compound  symmetry  theory  result
stillwellite PrSiBO5  -  r2SCAN  volume 11.3 Å³ per atom
C4SBr4  Pc  HSE06  computed band gap 3.87 eV